Calculated properties

crystal; system; theory; remark; result
In substituting for Al at the 180° domain wall on (21-30) in wurtzite AlN; IDB* inversion domain boundary, kinks every 2½ unit cells, wall step by motion of these kinks, defect charge 0, 1 defect per 123 Å² of wall; LDA on r²SCAN+rVV10 geometries; not checked against measurements; "domain-wall binding energy of the defect (positive = bound) 0.019 eV; abs(ΔE) between the two domains 0.000 eV"
lanthanum replacing hafnium paired with a vacancy of oxygen at the 180-degree domain wall on (110) in polar orthorhombic (Pca21) Hf0.5Zr0.5O2; tetragonal distortion pattern reversed, polar layers aligned, cation layers alternating along c, charge state +1, defect pair at (0, 0, 0) and (0.25, -0.25, -0.25) in the nonpolar parent cell, 3-fold coordinated O site, wall area 74 Å² per pair; r²SCAN on r²SCAN+rVV10 geometries; "not checked against measurements; the defect changes its form as the wall passes; a layer can be half reversed, so the wall's places are only nominal; the wall slides freely from some places; the wall is held partway through a step, so it depends on the defects' spacing; uncorrected for its images' field, which can attract the wall"; domain-wall binding energy of the defect (positive = bound) 0.660 eV
Sc in place of Al paired with a vacancy of N at the 180° domain wall on (21-30) in wurtzite AlN; an IDB* with a kink every 2½ cells, whose step moves those kinks, charge +1, defect at (0.333, 0.667, 0) and (-0.333, 0.333, 0) of the non-polar parent's cell, one defect per 123 Å² of wall; PBEsol on r²SCAN+rVV10 geometries; "not checked against measurements; uncorrected for its images' field, which can attract the wall"; "domain-wall binding energy of the defect (positive = bound) 0.351 eV; abs(ΔE) between the two domains 0.001 eV"
a vacancy of O at the 180° domain wall on (110) in tetragonal PbTiO3; with a and b clamped to SrTiO3, charge +2, defect at (0.5, 0.5, 0) of the non-polar parent's cell, one defect per 91 Å² of wall; r²SCAN+rVV10; "not checked against measurements; uncorrected for its images' field, which can attract the wall"; "domain-wall binding energy of the defect (positive = bound) 0.275 eV; abs(ΔE) between the two domains 0.000 eV"